r2SCAN run on CaCd2Sr (space group Fm-3m, #225) finished: D(E) averaged from about 0.4 eV below to about 0.4 eV above E_F = 0.668 states/eV per atom, mixing enthalpy with respect to Pm-3m SrCd and Pm-3m CaCd = 9.218 meV per atom
optB88-vdW run on LiNaPd6 (space group C2/m, #12), platinum on the palladium site (PtPd) (next to 3 Li, 1 Na and 8 Pd), 16.7% Pt doping, +2% biaxial strain in the (001) plane ({101} in the parent tetragonal cell) finished: D(E) averaged from about 0.4 eV below to about 0.4 eV above E_F = 0.954 states/eV per atom
PBEsol run on rock-salt lutetium monobismuthide(001) surface, 18.4 Å thick film finished: electron work function = 4.1 eV
PBEsol run on As2CCa2Y2 (space group P-6m2, #187) finished: length of lattice vector a = 4.157 Å, unit-cell edge length c = 11.76 Å, crystal density = 3.961 g/cm3, avg. NN distance r_NN = 2.658 Å, separation of the closest pair of atoms = 2.400 Å
PBEsol run on AgGaMg2S4 (space group Pmn21, #31), lithium on the silver site (LiAg), 1 of 4 replaced finished: length of lattice vector a = 7.994 Å, lattice parameter b = 6.741 Å, unit-cell edge length c = 6.426 Å, average bond length at the dopant site (4 nearest neighbors) = 2.452 Å, relative change in volume per atom = -0.574 %
PET-MAD-S 1.6 (machine-learned potential) run on AlInN3Sc(11-20) surface (space group P3m1, #156), 6.2 Å thick film finished: specific surface energy = 2.2 J m-2
PW91 run on Cd2HfO6Sn (space group Cm, #8) finished: m_e* = 0.28 m_0
RPBE run on CuNa2O2(010) surface (space group Immm, #71), 6.8 Å thick film finished: D(E) averaged from about 0.2 eV below to about 0.2 eV above E_F = 0.707 states/eV per atom, largest local spin magnetic moment μ_spin = 0.000 μ_B